Simulation summary

When cubic NbW<sub>2</sub>Al (space group No. 225) is calculated with PBE, the bulk elastic modulus is 212 GPa.